Calculations on Ge substituting for P in RbPb2PBr2 (P-6m2) (1 in 4) with SCAN (remark: doubtful: the moment doesn't fit the electron count, so bands are partly filled on this k-mesh) yield a M$_{tot}$ per cell of 0.555 μB and a maximum local spin moment of 0.053 μB.

With DFT-PBEsol, we obtain for a neutral Te antisite on the Se site ($\mathrm{Te_{Se}}$) in Pb$_{2}$SeTe (R$\bar{3}$m) (28-atom supercell, elemental reference states) (remark: doubtful) an E$_{f}$ of 0.4 eV.

Calculations on Li on the Zn site ($\mathrm{Li_{Zn}}$) in BeZnO$_{2}$ (P3m1) (substituted fraction x = 1/9) with DFT-PBE yield a cell length a of 2.945 Å, a c of 5.009 Å, an average distance from the impurity site to the 4 nearest atoms of 1.898 Å and a volumetric strain based on volume per atom of -1.859 %.

With rev-vdW-DF2, we obtain for an atomically thin sheet of WSSe (P$\bar{3}$m1) (4 ML) an IP of 4.8 eV.